DFT results

DD-PBE0 on HSE06 geometries predicts that Si on Sn's site in rutile SnO2 (P42/mnm) (charge +1, spin 1/2, about C2v symmetry, nucleus: Sn with 6 O at 2.03 to 2.24 Å, 2.24 Å from the atom with the most spin, mean of 2 alike) (remark: the isotropic part lacks core polarization) has an isotropic ¹¹⁹Sn hyperfine coupling constant A_iso of 101 MHz and an anisotropic ¹¹⁹Sn hyperfine coupling constant b (A∥ = a + 2b) of 6.04 MHz.